DFT results

formula  symmetry  system  functional  remark  result
Ti2CGe  R-3m, #166  V_C[0], 28-site supercell  PBEsol  -  density of electronic states g(E) within roughly 0.4 eV on either side of the Fermi level 0.566 states/eV per atom
ZrNi2Si2  I4/mmm, #139  Ga_Si, 25% Ga doping  HSE06  -  density of electronic states g(E) within roughly 0.4 eV on either side of the Fermi level 0.442 states/eV per atom
monoclinic GeO2  P21/c  (001) surface, 9.6 Å film  PBEsol  -  γ_surf 1.29 J/m²
Y8RuCu2  C2/m, #12  -  r2SCAN  -  mean atomic volume 25.8 A^3/atom
W3Cr(1 1 0) slab  Fm-3m, #225  4.4-Å-thick slab  vdW-DF-cx  doubtful  density of electronic states g(E) within roughly 0.2 eV on either side of the Fermi level 0.954 states/eV per atom
ZrTa2Ge6  C222  -  r2SCAN  -  crystallographic density Dx 9.875 g/cm3; ⟨dNN⟩ 2.681 Å; a 5.034 Å; b 8.664 Å; lattice constant c 6.854 Å; avg. distance from Zr to its 10 NNs 2.835 Å
antifluorite lithium oxide(3 1 1) slab  -  13.8-Å-thick slab  MACE-MPA-0 (machine-learned potential)  -  γ_surf 1.35 J/m²
Ti7PtC5  Cm, #8  two solute atoms far from each other  OFR2  -  density of electronic states g(E) within roughly 0.4 eV on either side of the Fermi level 0.551 states/eV per atom
Fe4CoAl2  R-3m  -  EAM (force field)  -  mean atomic volume 12.5 A^3/atom
W3MoCrN5  P3m1, #156  Zr_W (site 2 of 3), 1 of 12 replaced  rVV10  doubtful: it includes the strain energy of another functional's geometry  substitutional energy -3.63 eV
Pt3ZnSb2  Cmcm  -  r2SCAN  -  density of electronic states g(E) within roughly 0.4 eV on either side of the Fermi level 0.359 states/eV per atom; G_Hill 43.27 GPa; isotropic Young's modulus in the Voigt–Reuss–Hill (VRH) scheme 117.5 GPa; polycrystalline Poisson's ratio ν (Hill average) 0.358; polycrystalline longitudinal sound velocity 3.909 km s⁻¹; polycrystalline transverse sound velocity 1.840 km s⁻¹
Rh2Al3  P-3m1  (0001) surface, 10.2 Å film  r2SCAN+SOC  -  density of electronic states g(E) within roughly 0.2 eV on either side of the Fermi level 0.496 states/eV per atom
Bi2Sb4S3Te6  Cm  sheet, 2 layers  PET-OMat-S+D3(BJ) (machine-learned potential)  -  cleavage energy 0.38 J/m²
Y4PtSe2S  P2/m, #10  Lu_Y (next to 1 Pt, 2 S and 3 Se), 1 of 16 replaced  r2SCAN  -  substitutional energy 0.38 eV
Co6PtNi2Al3  C2/m  neutral Ni vacancy, 24-atom cell  r2SCAN  -  density of electronic states g(E) within roughly 0.4 eV on either side of the Fermi level 0.658 states/eV per atom; near-EF spin polarization -52.02 %; total magnetization of the cell 22.04 μ_B; largest atomic spin magnetic moment 1.919 μ_B
ScTiIr  P31m, #157  -  PBEsol  -  density of electronic states g(E) within roughly 0.4 eV on either side of the Fermi level 1.066 states/eV per atom